Calculated properties

Task: estimate the r2SCAN on HSE06 geometries result for a Ti atom occupying a Zr lattice site adjacent to a Si atom occupying a Zr lattice site in monoclinic zirconia (No. 14) (charge -1, spin 1/2, about C1 symmetry, nucleus: Zr with 7 O at 2.06 to 2.29 Å, 3.34 Å from the atom with the most spin) (remark: hardly checked against measurements for such a metal; the isotropic part lacks core polarization; in a test radical the isotropic part was over 25% off the all-electron value).
Answer: ⁹¹Zr anisotropic hyperfine coupling constant b (A∥ = a + 2b) 0.39 MHz